DFT results

Formula; Space group; Case; measured; Method; Result
tetragonal GeS2; I-42d; -; GeS2 (amorphous): optical gap 3.07 eV; HSE06@PBE; calculated electronic band gap 3.3 eV
Ti2ZrHfO8; #21; under uniaxial strain of +2% in the [010] direction, other dimensions fixed; -; GGA-PBEsol; "strain energy 3.081 meV per atom; axial stress under uniaxial loading (tensile positive) 4.234 GPa"